Simulation summary

DFT-LDA predicts that SnGe2SiO8 in Pm (remark: doubtful: it includes the strain energy of another functional's geometry) has an enthalpy of formation of -2.23 eV/atom.
DFT (PBEsol) predicts that a neutral missing Al atom in B2 ruthenium aluminide (periodic cell with 32 atoms) has a density of states within about 0.4 eV of the Fermi energy of 0.842 states/eV per atom.
SevenNet-0 (machine-learned potential) gives MgGeO3 in R32 an enthalpy of formation of -2.10 eV/atom. As measured, MgGeO3 (phase not stated) has a formation enthalpy of -1208.3 kJ/mol (298 K).
DFT-LDA predicts that substitutional Br on the Se site (site 3 of 4) in trigonal VSSe in P3m1, No. 156 (Br doping level: 8.33%) has a density of states within about 0.4 eV of the Fermi energy of 0.614 states/eV per atom, a spin polarisation near the Fermi level of -14.86 %, a net spin magnetization integrated over the cell of 7.276 μB and a largest atomic spin magnetic moment of 0.792 μB.
DFT-LDA gives tetragonal Ba₃CaZr₄O₁₂ in P4̄2m, No. 111 (remark: doubtful: it includes the strain energy of another functional's geometry) a ΔE_mix vs. I4/mcm BaZrO₃ and I4/mcm CaZrO₃ of 20.62 meV atom⁻¹.
DFT (PBE) gives the monoclinic BaZrFe₄P₄ (010) surface in C2/m, No. 12 (t_film = 5.7 Å) (remark: doubtful) a surface energy σ of 1.32 J m-2.
revPBE predicts that InGaAlAs3 in P3m1 has a lowest optical phonon frequency at Γ (imaginary shown as negative) of 45.80 cm-1.
PBE+D3 gives the tetragonal GeSiO₄ (001) surface in P4̄2₁m, No. 113 (t_film = 11.2 Å) an ionization energy of 6.27 eV.
PW91 predicts that inverse perovskite Sm₃InN has a net spin moment of 3.55 Bohr magnetons per atom.
DFT (PBEsol) gives a neutral Au-on-Cd antisite defect in trigonal AuCdSn₂ in P3̄m1, No. 164 (periodic cell with 36 atoms) a density of states within about 0.4 eV of the Fermi energy of 0.371 states/eV per atom.
DFT-LDA gives the wurtzite zinc selenide (101̄0) surface (t_film = 13.8 Å) an electron affinity (EA) of 4.33 eV. In the lab, ZnSe (cubic, F-43m) shows an electron affinity of 4.09 eV.
r2SCAN meta-GGA predicts that a neutral missing F atom in tetragonal CaCrF₄ in I4/mcm, No. 140 (periodic cell with 24 atoms) has a theoretical width of the largest electronic gap close to EF of 1.319 eV and a theoretical gap between the highest occupied and lowest unoccupied levels of 1.319 eV.
r2SCAN meta-GGA predicts that neutral interstitial C in tetragonal HfZn₂Ge in P4/mmm, No. 123 (periodic cell with 32 atoms) has a density of states within about 0.4 eV of the Fermi energy of 0.303 states/eV per atom.
DFT-LDA gives a neutral O vacancy in stishovite (SiO2) in P42/mnm (24-atom cell, Si-rich) (remark: doubtful: it includes the strain energy of another functional's geometry) a formation energy E_f of 2.46 eV.
r2SCAN meta-GGA predicts that the wurtzite beryllium telluride (112̄0) surface (t_film = 16.0 Å) has an ionization energy of 5.47 eV.
HSE06 hybrid DFT gives a (100) slab of tetragonal ScTaO₄ (scandium tantalate) in I4̄m2, No. 119 (t_film = 5.9 Å) an ionization energy of 7.25 eV.